compound  system  functional  remark  ΔBE(Hf 4f) vs. defect-free bulk [eV]
zircon-type hafnium orthosilicate  O-site vacancy paired with an O-site vacancy, charge +2, atom: Hf with 6 O at 2.09 to 2.15 Å, 2.4 Å from the defect  PBEsol ΔSCF on r2SCAN geometries  such values missed their lab check, which had only other elements; the frozen core may make Hf's shifts 10 to 20% too large  0.71